First-principles data

an extra F atom at the dangling bond of a Si atom bound to three C atoms near the interface of SiO2 on the (0001) and (000-1) faces of 4H-SiC (at a depth of 0.8 Å in 4H-SiC, measured from interface 1 between its Si face (0001) and SiO2) was studied in HISS (remark: one site in one model; the site was built around H, so may be tight; a lower structure may be missing; not checked against measurements), where its binding energy (positive if bound) relative to a free F atom (charge 0 before and after) equals 6.02 eV, its binding energy (positive if bound) relative to a free F atom (Fermi level at the VBM of 4H-SiC) equals 4.03 eV, its binding energy (positive if bound) relative to a free F atom (Fermi level at mid-gap of 4H-SiC) equals 5.86 eV and its binding energy (positive if bound) relative to a free F atom (Fermi level at the CBM of 4H-SiC) equals 5.89 eV.

Within HSE06, the oxygen vacancy after F addition in the near-interface region of Al2O3 (amorphous) on In2O3(001) (bixbyite) (7.3 Å inside the bixbyite In2O3 layer, measured from interface 1) (remark: one site in one model; not checked against measurements) is found to have a binding energy (positive if bound) relative to a free F atom (charge +1 before and after) of 5.74 eV, a binding energy (positive if bound) relative to a free F atom (Fermi level at the VBM of bixbyite In2O3) of 3.09 eV, a binding energy (positive if bound) relative to a free F atom (Fermi level at mid-gap of bixbyite In2O3) of 4.39 eV and a binding energy (positive if bound) relative to a free F atom (Fermi level at the CBM of bixbyite In2O3) of 5.69 eV.

Within HSE06, F-decorated O vacancy near the interface of amorphous HfO2 on amorphous InGa3Zn2O8 (6.3 angstroms inside the InGa3Zn2O8 (amorphous) from interface 1) (remark: one site in one model; a nearby site is lower; a lower state of another sort isn't counted; a lower structure may be missing; includes a wider rearrangement of the stack; not checked against measurements) is found to have a binding energy (positive if bound) relative to a free F atom (Fermi level at the VBM of amorphous InGa3Zn2O8) of 3.73 eV and a binding energy (positive if bound) relative to a free F atom (Fermi level at mid-gap of amorphous InGa3Zn2O8) of 5.16 eV.

Within HISS, a Si dangling bond (backed by three Si, a centre of the Pb family) with added F near the interface of SiO2 on Si(001) (model 3) (0.9 Å into the Si from interface 1) (remark: one site in one model; the site was built around H, so may be tight; a lower structure may be missing; not checked against measurements) is found to have a binding energy (positive if bound) relative to a free F atom (charge 0 before and after) of 5.72 eV, a binding energy (positive if bound) relative to a free F atom (Fermi level at the VBM of Si) of 5.64 eV, a binding energy (positive if bound) relative to a free F atom (Fermi level at mid-gap of Si) of 5.72 eV and a binding energy (positive if bound) relative to a free F atom (Fermi level at the CBM of Si) of 5.51 eV.

a near-interface Si dangling bond (three Si–C back bonds) in Al2O3/4H-SiC(0001) after F addition (at a depth of 0.9 Å in 4H-SiC, measured from interface 1 between its Si face (0001) and Al2O3) was studied in HSE06 (remark: one site in one model; the site was built around H, so may be tight; a lower structure may be missing; not checked against measurements), where its binding energy (positive if bound) relative to a free F atom (charge 0 before and after) equals 6.54 eV, its binding energy (positive if bound) relative to a free F atom (Fermi level at the VBM of 4H-SiC) equals 4.89 eV, its binding energy (positive if bound) relative to a free F atom (Fermi level at mid-gap of 4H-SiC) equals 6.46 eV and its binding energy (positive if bound) relative to a free F atom (Fermi level at the CBM of 4H-SiC) equals 5.95 eV.

F-decorated O vacancy near the interface of amorphous HfO2 on amorphous InGaZn4O7 (0.1 angstroms inside the InGaZn4O7 (amorphous) from interface 2) was studied in HSE06 (remark: one site in one model; a lower structure may be missing; not checked against measurements), where its binding energy (positive if bound) relative to a free F atom (Fermi level at the VBM of amorphous InGaZn4O7) equals 2.60 eV, its binding energy (positive if bound) relative to a free F atom (Fermi level at mid-gap of amorphous InGaZn4O7) equals 3.84 eV and its binding energy (positive if bound) relative to a free F atom (Fermi level at the CBM of amorphous InGaZn4O7) equals 5.07 eV.

Within HSE06, model 2 of the a-SiO2/a-InGaZnO4 interface with a nearby O vacancy and added F (2.1 angstroms inside the InGaZnO4 (amorphous) from interface 2) (remark: one site in one model; not checked against measurements) is found to have a binding energy (positive if bound) relative to a free F atom (charge +1 before and after) of 6.08 eV.

Within r2SCAN, substitutional aluminum (Al_Ga) with additional fluorine near the a-Al2O3/a-InGaZnO4 heterointerface (6.3 angstroms inside the InGaZnO4 (amorphous) from interface 1) (remark: one site in one model; not checked against measurements) is found to have a binding energy (positive if bound) relative to a free F atom (Fermi level at the VBM of amorphous InGaZnO4) of 1.62 eV, a binding energy (positive if bound) relative to a free F atom (Fermi level at mid-gap of amorphous InGaZnO4) of 2.38 eV and a binding energy (positive if bound) relative to a free F atom (Fermi level at the CBM of amorphous InGaZnO4) of 3.13 eV.